Computed values

crystal; space group; case; theory; remark; result
amorphous In-Ga-O with In:Ga = 1:1; -; O atom (bonded to 2 In and 1 Ga at 1.86 to 2.19 Å), quenched, defect-free, sample ID 6; HSE06 on r²SCAN geometries; "such values missed their lab check; a learned potential made the glass"; quadrupole coupling C_Q of ¹⁷O 4.03 MHz
α-aluminum oxide; -; nitrogen-hafnium pair (N_{O}–Hf_{Al}), charge -1, spin 1/2, about C1 symmetry, nucleus: O with 3 Al at 1.81 to 2.05 Å and 1 Hf at 2.21 Å, 2.21 Å from the atom with the most spin; PBEsol on HSE06 geometries; -; "isotropic ¹⁷O hyperfine coupling a -24.8 MHz; axial ¹⁷O hyperfine coupling b (A∥ = a + 2b) -3.18 MHz; net spin on the atom (in its Voronoi cell) 0.040 electrons"
4H-silicon carbide; -; nitrogen-arsenic pair (N_{C}–As_{Si}), lowest-energy configuration for each charge state; r2SCAN; not checked against measurements; "transition level above valence band (+1/0) 1.41 eV; pressure coefficient of the transition level's height above the valence band (+1/0) 14 meV/GPa; pressure coefficient of the transition level's depth below the conduction band (+1/0) -12 meV/GPa"
cubic copper; No. 225; I adatom on the (111) surface, 12.4 Å terraces separated by type-A steps on unreconstructed (557), one step-bound I for every 7.6 Å of step, each with 2 step-edge, 2 step-bottom and 1 terrace Cu neighbors; r²SCAN+rVV10 on rescaled PBEsol geometries; not checked against measurements; energy relative to its best terrace site -0.11 eV
amorphous In-Zn oxide (In:Zn = 5:1); -; "O atom (bonded to 3 In and 1 Zn; 2.94 Å from the defect) at interstitial H (charge -1; as a hydroxyl; nearest metals Zn at 2.4 Å, Zn at 2.4 Å, Zn at 2.5 Å, In at 2.5 Å and In at 3.1 Å)"; HSE06 on r²SCAN geometries; "such values missed their lab check; a learned potential made the glass; metals trap two of the electrons, and in HSE06 such forms are almost never as stable as charge +1; includes a lasting rearrangement of the glass"; quadrupole coupling C_Q of ¹⁷O -3.37 MHz
the reaction SiH2Cl2* → SiHCl2* + H* on Si-terminated NbSi2(10-12) precovered with 7.8 CH3O per nm²; -; 1.53 nm² cell; harmonic transition-state theory on RPBE//rev-vdW-DF2; "the saddle has no imaginary mode on a rigid slab; the surface itself rearranges; the layer rearranges into a higher form than its reference, and a lower one may exist"; log10 of the reaction probability per collision from the gas (300 °C, if the layer doesn't block it) -30.6
Pmn21-HfO₂ (polar orthorhombic) as a freestanding (101) slab 6 cation layers thick; -; (hkl) referred to 3.4 × 5.1 × 3.8 Å, 2 H₂O adsorbed on either face per 26 Å² cell, faces denoted by the polarization sense as cut; one-shot HSE06 on r²SCAN+rVV10 orbitals and geometries; "the same calculation in r2SCAN+rVV10 missed its lab check; the film left that phase as it relaxed, and what it became depends on the search; rough, as the bare film leaves this phase"; energy change from the bare film (per H2O taken up, negative if favorable) -1.065 eV
amorphous InGaZnO_x (In/Ga/Zn molar ratio 2/1/2); -; 91 O atoms, quenched, defect-free, sample ID 5; r2SCAN; "not checked against measurements; a learned potential made the glass"; "mean initial-state O 1s binding-energy shift (of the 8 bonded to 1 In, 1 Ga and 2 Zn, relative to the mean of all) 0.21 eV; mean initial-state O 1s binding-energy shift (of the 6 bonded to 1 In and 3 Zn, relative to the mean of all) -0.08 eV"
a 3-atom Ru cluster on TiN(111), with a full layer of NH in the places of the next N; -; lowest form found, unreacted with the surface; r²SCAN+rVV10; "this method missed its lab check; a much lower form counts as reacted only by a slightly stretched bond; rests on an intact structure that is metastable against reacting with the surface; an idealized termination"; "energy per atom relative to the bulk metal 3.49 eV; binding energy per atom against free atoms (positive if bound) 3.18 eV"
amorphous InGaZnO_x (In/Ga/Zn molar ratio 2/1/3); -; O atom (neighbours Zn at 1.92 Å (which has 4 O), Zn at 1.95 Å (4 O), In at 2.23 Å (6 O), Zn at 2.37 Å (5 O)), sample 7, generated by quenching, no defect introduced, smeared by 1 eV, energy axis anchored to the peak position measured for ZnO; LAK with a full core hole on r²SCAN geometries; "such values missed their lab check; a learned potential made the glass"; "onset of the O K-edge absorption (where the cross-section reaches 0.25 Mb) 531.52 eV; centroid of the O K-edge absorption (over 528 to 548 eV) 537.94 eV; peak energy of the O K-edge absorption (1st of 2 peaks) 533.7 eV; peak energy of the O K-edge absorption (2nd of 2 peaks) 537.4 eV"
gas-phase dissociation GaMe2(SiMe3) → GaMe(SiMe3) + CH3; -; -; CCSD(T)//ωB97X-D3(BJ); not checked against measurements; bond dissociation energy at 0 K 3.14 eV
Si cluster model Si(OH)₃-Si(SiH₃)₃ undergoing Si-Si oxidation by aqueous peroxyacetic acid; -; with 3 extra water molecules treated explicitly, 1 mol L⁻¹ etchant, oxidation via a multistep mechanism; LC-ωPBE-D3(BJ)/SMD//B3LYP-D4; this method missed its lab check; "Gibbs energy barrier at 25 °C (largest rise from the reactants or any minimum reached first) 84.3 kJ/mol; log10 of the Eyring rate per bond in s⁻¹ (25 °C, 1 mol/L of etchant) -2.0"
reaction Ru(C6H6)(tmm)* → Ru(CH2C(CH)CH2)(C6H6)* + H* on Ru(0001) precovered with 10.1 H per nm²; -; 1.59 nm² cell, tmm: trimethylenemethane; RPBE//rev-vdW-DF2; the search may have missed a lower arrangement of the layer; energy of the transition state less that on the clean surface, both relative to the gas 0.24 eV
α-Ga2O3; R-3c; interstitial Ag; r2SCAN; "the spin is unsure; a lower state may be missing"; local moment on the Ag atom (charge +2, in its PAW sphere) 0.41 μB
Si(100)-(2×1) with the dangling bond of each dimer atom saturated by H; -; "band of the bend of CH bonded to two C and Hf (the 6th highest in wavenumber of 6 such; 2 modes per cell) at the reacting site after the step Si-H* + Hf(MeCp)2Me(OMe) → Si-Hf(MeCp)2(OMe)* + CH4, slab model with a cell area of 1.2 nm²"; PBEsol; "not checked against measurements; the product may have lower forms"; infrared intensity (per cell, field normal to the surface) 6.4 km/mol
amorphous InGaZnO_x (In/Ga/Zn molar ratio 10/1/1); -; "In atom (bonded to 5 O; 3.46 Å from the defect) at an O vacancy with one H 2.5 Å away (charge -1; as H on metal; the missing O was bonded to 2 In and 1 Ga; the metals nearest to the vacant site are In at 1.4 Å, Ga at 1.6 Å, In at 2.2 Å, In at 3.2 Å and In at 3.5 Å)"; HSE06 on r²SCAN geometries; "such values missed their lab check, which had only other elements; a learned potential made the glass; metals trap two of the electrons, and in HSE06 such forms are almost never as stable as charge +1"; quadrupole coupling C_Q of ¹¹⁵In 225 MHz
HfZrO4; Pc; Al on Hf's site next to Ta on Hf's site, polar orthorhombic phase, Hf and Zr in alternate (001) planes, charge -1, spin 1/2, about C1 symmetry, nucleus: O with 1 Ta at 2.11 Å, 2 Zr at 2.13 to 2.27 Å and 1 Hf at 2.27 Å, 2.11 Å from the atom with the most spin; DD-PBE0 on HSE06 geometries; -; "isotropic ¹⁷O hyperfine coupling a 1.33 MHz; axial ¹⁷O hyperfine coupling b (A∥ = a + 2b) -3.43 MHz; quadrupole coupling eQVzz/h of ¹⁷O 0.89 MHz; net spin on the atom (in its Voronoi cell) 0.041 electrons"
clean mixed-dimer 2×4 reconstruction of InP(001); -; "reaction GeH4(g) → GeH3* + H* (dissociative adsorption; GeH3 goes to the In atom and H to the P atom) at the two atoms of one dimer (bare In and bare P), computational cell spanning 2.77 nm^2"; transition-state theory on rev-vdW-DF2//r²SCAN+rVV10; r2SCAN+rVV10 missed its lab check on barriers; "log10 of the rate of crossing the barrier in s⁻¹ (from the gas at 1 Torr, per free site, 400 °C) -0.9; log10 of the rate of crossing the barrier in s⁻¹ (from the gas at 1 Torr, per free site, 550 °C) 0.0; log10 of the rate of crossing the barrier in s⁻¹ (from the gas at 1 Torr, per free site, 700 °C) 0.8; log10 of the rate constant of crossing the barrier in s⁻¹ (from the adsorbed state, 400 °C) 5.9; log10 of the rate constant of crossing the barrier in s⁻¹ (from the adsorbed state, 550 °C) 7.1; log10 of the rate constant of crossing the barrier in s⁻¹ (from the adsorbed state, 700 °C) 7.9"
diamond-cubic germanium; -; phosphorus-indium pair (P_{Ge}–In_{Ge}), at the measured lattice, charge 0, C3v symmetry, atom: the defect's P, with 3 Ge and 1 In as neighbours; r2SCAN; -; "on-site force constant (stiffest axis, with all other atoms held) 11.3 eV/Å²; on-site force constant (middle axis, with all other atoms held) 11.3 eV/Å²; on-site force constant (softest axis, with all other atoms held) 11.2 eV/Å²"
orthorhombic rhodium silicide; No. 62; copper atom occupying a silicon lattice site, rich limits from the elemental reference phases or the onset of spontaneous vacancy formation, neglecting secondary compound phases; RPBE on r²SCAN geometries; not checked against measurements; "solution energy (Rh-rich, Cu from bulk Cu) 0.75 eV; solution energy (Si-rich, Cu from bulk Cu) 2.33 eV"
zincblende aluminum antimonide; -; interstitial copper atom, 1×10²⁰ cm⁻³ of defects in the +1 charge state, neglecting phonon-carrier scattering; PBEsol (partly with r²SCAN force constants) + T-matrix and Boltzmann transport; "the same calculation in r2SCAN missed its lab check on dopants that give free carriers; the defect's scattering is probably a little low; rough, as an atom is too loosely held to be harmonic"; "lattice thermal conductivity at 200 K 34.4 W/(m K); lattice thermal conductivity at 400 K 18.7 W/(m K); lattice thermal conductivity at 600 K 12.6 W/(m K)"
reaction Ti(N(CH3)2)4* → Ti(N(CH3)2)3* + N(CH3)2* on Si-terminated C54-TiSi2(111) precovered with 8.8 Si per nm²; -; periodic surface cell of 1.82 square nanometres; harmonic transition-state theory on r²SCAN+rVV10//rev-vdW-DF2; "the same calculation in rev-vdW-DF2 missed its lab check on clean surfaces' barriers; the surface itself rearranges; the barrier may be far too high, as the path may not begin at the reactant's lowest pose; the search may have missed a lower arrangement of the layer"; log10 of the backward rate constant in s⁻¹ (300 °C, per site at unit coverages) 0.7
transition state of the gas-phase protolysis Co(EtCp)2 + HCl → Co(EtCp)Cl + EtCpH; -; "doublet path, step 2 of 2; EtCpH: 1-ethylcyclopentadiene"; ωB97X-D3(BJ); -; "magnitude of the imaginary frequency 77 cm-1; total Hirshfeld charge on the first reactant's atoms 0.52 e; net spin population on the first reactant's atoms 0.97"
amorphous Ga-Zn-O with Ga:Zn = 2:1; -; O atom (neighbours Ga at 1.89 Å (which has 4 O), Ga at 1.90 Å (4 O), Ga at 2.00 Å (5 O)), quenched, defect-free, sample ID 7; LAK ΔSCF on r²SCAN geometries; "not checked against measurements; a learned potential made the glass"; core-level O 1s binding-energy shift (relative to its element's mean in the defect-free film) 0.75 eV
2H-tungsten diselenide; -; vacancy-nitrogen pair (v_{Se}–N_{Se}), 2H polytype, at the measured lattice, charge 0, C1 but nearly C3v symmetry; r2SCAN; -; "mean distance from N to 3 W neighbours (for the defect's N) 1.947 Å; net spin moment 1 μB"
formation of [TiO(C₂H₄O₂)(OH)₂]²⁻ and 2 H₂O from [TiO(OH)₄]²⁻ and C₂H₆O₂ in aqueous solution; -; ligand, in any protonation state: ethylene glycol; ωB97M-V/SMD//B3LYP-D4 with 12 explicit outer waters plus a DLPNO-CCSD(T) correction found without them; not checked against measurements, and ωB97M-V/SMD's mean absolute error on binding constants is 2.5 log units; log10 of the equilibrium constant at 25 °C 5.0
the gas-phase protolysis NiCp(NO) + CH3OH → Ni(CH3O)(NO) + CpH; -; -; ωB97X-D3(BJ); spin-contaminated; "reaction entropy at 298 K and 1 bar 38.3 J/(mol K); zero-point contribution to the reaction enthalpy -4.5 kJ/mol"
SrF2(111); -; top Sr atom (originally bonded to 7 F) carrying 1 I (the surface has 1 F fewer), 1.29 nm² cell; r²SCAN+rVV10; -; "Bader charge of the Sr atom 1.69 e; outward displacement of the Sr atom 0.01 Å; length of the Sr atom's shortest bond to the surface 2.44 Å; number of the Sr atom's remaining bonds to the surface 6"
gaseous Co(Me-amd)(C2H5); -; Me-amd: N,N'-dimethylacetamidinate; ωB97M-V//ωB97X-D3(BJ); a ground state's spin is unsure; ground-state spin multiplicity 4
C-type yttria; -; scandium atom occupying an yttrium lattice site, lowest-energy configuration for each charge state; HSE06; not checked against measurements; "relaxation volume (charge -1, Fermi level at the valence band top) -4.4 Å³; relaxation volume (charge -1, Fermi level at the conduction band bottom) -9.0 Å³"
α-cristobalite SiO₂(101) surface with 4.9 single silanol groups per nm²; -; "band of the Si-O stretch of OH bonded to Si (mixed with the bend of OH bonded to Si; motion of the slab's own bonds; the lower in wavenumber of 2 such; one mode per cell) at the reacting site before the step O-MoCl4* + H2O → O-MoCl3(OH)* + HCl (earlier: MoCl5 binds at O-H and loses Cl as HCl), slab model with a cell area of 1.6 nm²"; r²SCAN+rVV10; such values missed their lab check in r2SCAN+rVV10; harmonic wavenumber 907 cm-1
the gas-phase abstraction RhH(PF3)4 + OH → Rh(PF3)4 + H2O; -; -; ωB97M-V//ωB97X-D3(BJ); this method missed its lab check on transition metals' reaction enthalpies; "reaction enthalpy at 298 K -171.1 kJ/mol; Gibbs energy of reaction at 100 °C and 1 bar -180.0 kJ/mol; Gibbs energy of reaction at 200 °C and 1 bar -182.2 kJ/mol; Gibbs energy of reaction at 300 °C and 1 bar -184.2 kJ/mol; Gibbs energy of reaction at 400 °C and 1 bar -186.1 kJ/mol"